Computed values

crystal	space group	method	calculated bandgap [eV]
Zn6Ga2AlBN8	P1	DFT-LDA	0.9